Simulation summary

Mg2Cd2Hg2TeS5 (space group C2, No. 5)
functional: MACE-MPA-0 (machine-learned potential)
min. optical phonon freq. at Γ (imag. as negative): 12.86 1/cm

Ra2ZrSnO6 (space group Fm-3m), +2% biaxial strain in the (001) plane
functional: DFT-PBEsol
min. optical phonon freq. at Γ (imag. as negative): 84.99 1/cm
direction-averaged optical dielectric constant: 4.835
direction-averaged n(0): 2.199
linear birefringence (e-ray index minus o-ray index): -0.001

1T-NbSe2 (space group P-3m1), at 2 GPa
functional: GFN1-xTB (tight binding)
min. optical phonon freq. at Γ (imag. as negative): 112.4 1/cm

Si2CGe (space group Fmm2, No. 42), uniaxially strained by -2.4% along [001], zero transverse strain
functional: DFT (r2SCAN)
min. optical phonon freq. at Γ (imag. as negative): 156.6 1/cm